- Ba3Os4O12 [Im-3m]: r2SCAN heat of formation -1.73 eV per atom
- Ca3TiOS4 [P-1]: r2SCAN mean atomic volume 20.4 A^3/atom
- Li2Ti2VN5 [P-1]: r2SCAN ρ_calc 3.57 g cm⁻³, ΔE vs. competing phases 14 meV/atom, atomisation energy per atom 5.48 eV per atom
- lithium iron fluorosulfate (LiFe(SO4)F) [C2/m]: r2SCAN+U heat of formation -2.00 eV per atom
- Pb3InSe3Br [Pm-3m]: r2SCAN+rVV10 heat of formation -0.54 eV per atom
- CuPd2F6 [P2_1/c]: r2SCAN+rVV10 heat of formation -1.55 eV per atom
- ordered Hg0.6Cd0.4Te [P3m1]: r2SCAN+rVV10 ρ_calc 7.01 g cm⁻³, ΔE vs. competing phases 0 meV/atom, atomisation energy per atom 2.04 eV per atom, density of states at the Fermi level 0.00 per eV per atom
- Ba2NiPdO5 [P-1]: r2SCAN mean atomic volume 16.0 A^3/atom
- Mn4Ir2Pd5Cu [P4/mmm]: r2SCAN maximum local magnetic moment 3.87 Bohr magnetons, net magnetization 0.00 T, absolute DOS spin polarization at E_F 0.00 %, energy of the lowest non-ferromagnetic order relative to the ferromagnetic state -209.5 meV per magnetic atom
- ZnPtO2 [Pc]: r2SCAN mean atomic volume 12.0 A^3/atom
- tellurium trioxide (TeO3) [C2]: r2SCAN heat of formation -0.63 eV per atom; vs observed: TeO3 (R-3c): formation enthalpy -352 kJ/mol
- titanium(III) oxide (Ti2O3) [I-42d]: r2SCAN+U heat of formation -2.94 eV per atom; vs observed: Ti2O3 (R-3c): formation enthalpy -1520 kJ/mol (298 K)